First-principles data

We ran rev-vdW-DF2 on Ag6Si (C2/m) and found that its DOS near E_F (about ±0.2 eV) is 0.253 states/eV per atom.
When Ag3Sn (P63/mmc) is calculated with r2SCAN+rVV10, the DOS near E_F (about ±0.2 eV) is 0.258 states/eV per atom.